Ag2Li2TiS4 (space group Aem2)
functional: PET-OMat-S (machine-learned potential)
E_f: -0.92 eV per atom

ordered MnGa0.5Al0.5 (space group P4/mmm)
functional: MACE-MPA-0 (machine-learned potential)
E_f: -0.21 eV per atom